DFT results

According to MACE-MPA-0 (machine-learned potential), Ga2AlB2As5 (space group Cm, No. 8) (ordered, space group Cm, 50% unlike pairs) has an energy per atom referenced to the Cm-ordered phase with 42% unlike pairs of -0.384 meV per atom.